* TlPbCl₃ (R3c, rhombohedral): hybrid DFT (HSE06) calculated E_g (direct) 4.55 eV